Simulation summary

r2SCAN+rVV10 gives SbSe2 (space group C2/m) a net moment of 0.0 μB per atom. r2SCAN gives Mn6IrGa (space group Fm-3m) (remark: the magnetic order is undecided) a net moment of 0.8 μB per atom. r2SCAN+U predicts that Ti<sub>15</sub>LaO<sub>24</sub> (space group R-3) (remark: the magnetic order is undecided) has a net moment of 0.4 μB per atom. r2SCAN+U predicts that MnAlZrO5 (space group Cc) (remark: the magnetic order is undecided) has a net moment of 0.1 μB per atom. r2SCAN predicts that CrBrCl<sub>2</sub> (space group Cmcm) has a net moment of 0.0 μB per atom. r2SCAN+rVV10 predicts that Zr<sub>4</sub>YO<sub>3</sub>N<sub>3</sub>I<sub>4</sub> (space group Pmm2) has a net moment of 0.0 μB per atom. r2SCAN gives WSc<sub>2</sub>MgO<sub>4</sub>N<sub>2</sub> (space group P1) a net moment of 0.0 μB per atom. r2SCAN gives PtY<sub>2</sub>As<sub>2</sub> (space group Ibam) a net moment of 0.0 μB per atom. r2SCAN predicts that CuMn<sub>2</sub>LiAs<sub>2</sub> (space group P4/nmm) has a net moment of 0.0 μB per atom. r2SCAN predicts that AlCu<sub>2</sub>NiMn<sub>2</sub> (space group C2/m) has a net moment of 0.0 μB per atom. r2SCAN predicts that Nb<sub>2</sub>MnNiCa<sub>2</sub>Sr<sub>2</sub>O<sub>12</sub> (space group Cc) has a net moment of 0.0 μB per atom. r2SCAN predicts that Al<sub>3</sub>O<sub>4</sub> (space group C2/m) has a net moment of 0.0 μB per atom. r2SCAN+rVV10 gives InSc<sub>3</sub>Se<sub>6</sub> (space group C2/c) a net moment of 0.0 μB per atom. r2SCAN predicts that NbAl<sub>3</sub>O<sub>6</sub> (space group R-3m) has a net moment of 0.0 μB per atom. r2SCAN gives HfB4C2 (space group I4/mmm) a net moment of 0.0 μB per atom. r2SCAN+rVV10 predicts that CuS2 (space group C2/m) has a net moment of 0.0 μB per atom.